DFT results

DFT-r2SCAN run on Sc2HfO (space group Cmmm) finished: formation enthalpy = -1.55 eV/atom
GAM run on ordered InAs0.4Sb0.6 (space group Imm2, orthorhombic) finished: formation enthalpy = -0.07 eV/atom
DFT-r2SCAN run on Mg2BaO3 (space group Immm, orthorhombic) finished: formation enthalpy = -2.92 eV/atom
MACE-MPA-0 (machine-learned potential) run on GaIn3P3As (space group Cm, monoclinic) finished: formation enthalpy = -0.26 eV/atom
optB88-vdW run on ordered HgSe0.75Te0.25 (space group R3m, rhombohedral) finished: formation enthalpy = -0.10 eV/atom
RPA@PBEsol run on CoPt2Mo (space group P4/mmm, tetragonal) (remark: doubtful: it includes the strain energy of another functional's geometry) finished: formation enthalpy = -0.23 eV/atom
DFT (LDA) run on Bi2CeCu3 (space group P-3m1, trigonal) finished: formation enthalpy = -0.05 eV/atom
r2SCAN+D3(BJ)-ATM run on TaTlCs2Se4 (space group I-42m, tetragonal) finished: formation enthalpy = -1.14 eV/atom
DFT-r2SCAN run on ScInAl2N4 (space group R3m) finished: formation enthalpy = -1.15 eV/atom
PET-MAD-S 1.6 (machine-learned potential) run on Hg3Cd3SeTe5 (space group P3m1) finished: formation enthalpy = -0.40 eV/atom
DFT-PBEsol run on NaClF6 (space group R-3, rhombohedral) finished: formation enthalpy = -1.20 eV/atom
OFR2 run on Mg4Te3O (space group P-43m) finished: formation enthalpy = -1.18 eV/atom
DFT-r2SCAN run on ScAu2BO4 (space group I-4, tetragonal) finished: formation enthalpy = -1.65 eV/atom
DFT-r2SCAN run on Zn2Pb2Se3Te (space group Cm, monoclinic) finished: formation enthalpy = -0.60 eV/atom
DFT-PBEsol run on Ca3AsIBr2 (space group P4/mmm, tetragonal) finished: formation enthalpy = -1.78 eV/atom
SCAN run on AgIrCa2C (space group P4/mmm, tetragonal) finished: formation enthalpy = -0.36 eV/atom
rVV10 run on As3P (space group P-3m1, trigonal) finished: formation enthalpy = 0.05 eV/atom
DFT-HSE06 run on Zn2Y3Si (space group P4/mmm, tetragonal) finished: formation enthalpy = -0.47 eV/atom
DFT-r2SCAN run on ZrSn2C3 (space group Imm2) finished: formation enthalpy = 0.38 eV/atom
DFT (LDA) run on Al5GaSbAs5 (space group P3m1, trigonal) finished: formation enthalpy = -0.38 eV/atom
DFT-PBEsol run on GaV2C (space group P63/mmc, hexagonal) finished: formation enthalpy = -0.60 eV/atom
DFT-PBEsol run on IrLuSi3 (space group I4mm, tetragonal) finished: formation enthalpy = -0.76 eV/atom
PBEsol+D3 run on BiInO4 (space group Cmcm, orthorhombic) (remark: doubtful: it includes the strain energy of another functional's geometry) finished: formation enthalpy = -1.03 eV/atom
PET-OMat-S (machine-learned potential) run on YCuSe2 (space group P3m1, trigonal) (remark: doubtful: it relaxed to a cell whose proportions differ from the given one's by over 8%) finished: formation enthalpy = -1.00 eV/atom